First-principles data

Q: What does r2SCAN give for the (001) surface of K2IrBr6 [C2/m] (17.8 Å film)?
A: The net spin moment is 0.11 μ_B/atom.

Q: What does r2SCAN give for SnNi$_2$Tb$_2$ [P4/mbm]?
A: The net spin moment is 2.48 μ_B/atom.

Q: What does PBEsol give for a (0001)-oriented film of Fe$_6$MgGe$_4$ (thickness t ≈ 13 Å (ordered-cell indices), Si substitution at the outermost Ge sites)?
A: The net spin moment is 0.88 μ_B/atom.

Q: What does LDA+U give for CmO$_2$(111) surface [Fm$\bar{3}$m] (slab thickness = 9.3 Å)?
A: The net spin moment is 2.00 μ_B/atom.

Task: estimate the r2SCAN result for the (110) surface of MnPd3Al4 [P4/mmm] (10.5 Å film).
Answer: net spin moment 0.44 μ_B/atom

Task: estimate the HSE06 result for melilite-type CuSr$_2$Si$_2$O$_7$.
Answer: net spin moment 0.08 μ_B/atom

Q: What does HSE06 give for SnFe$_5$(10$\bar{1}$0) surface [P$\bar{3}$m1] (slab thickness = 10.6 Å)?
A: The net spin moment is 2.43 μ_B/atom.

Task: estimate the HSE06 result for a (10$\bar{1}$0)-oriented film of VTl$_2$AgCl$_6$ (thickness t ≈ 12 Å (ordered-cell indices), F substitution at the outermost Cl sites).
Answer: net spin moment 0.20 μ_B/atom